PET-OMAD-S (machine-learned potential) gives a (101) slab of Mg₂Pt₄Pd₂B in I4/mmm, #139 (18.6-Å-thick slab) a surface energy of 1.59 J/m².

r2SCAN predicts that a (112̄0) slab of ordered Mg₀.₅Hg₀.₅I in R3̄m, #166 (6.1-Å-thick slab) has a surface energy of 0.14 J/m².

optB88-vdW predicts that the (110) surface of Hg2SeTe in Pmn21 (4.0 Å film) (remark: doubtful: it includes the strain energy of another functional's geometry) has a surface energy of 0.47 J/m².

r2SCAN gives the (11-20) surface of TaNiGa in P-6m2 (4.1 Å film) a surface energy of 2.01 J/m².

TPSS gives a (100) slab of In₂AlPAs₂ in I4̄m2, #119 (8.3-Å-thick slab) (remark: doubtful: it includes the strain energy of another functional's geometry) a surface energy of 0.56 J/m².

optPBE-vdW predicts that a (010) slab of RuRh₂Pt₆ in C2/m, #12 (7.7-Å-thick slab) (remark: doubtful: it includes the strain energy of another functional's geometry) has a surface energy of 2.17 J/m².

PBEsol+SOC gives a (100) slab of CuAl2-type dichromium boride (5.1-Å-thick slab) (remark: doubtful: it includes the strain energy of another functional's geometry) a surface energy of 4.73 J/m².

PBEsol predicts that a (101) slab of alpha-cristobalite silica in P4₁2₁2, #92 (8.2-Å-thick slab) has a surface energy of 0.99 J/m². Experimentally, SiO2 (phase not stated) has a mean surface energy of 0.287 J/m² (surface free energy in vacuo).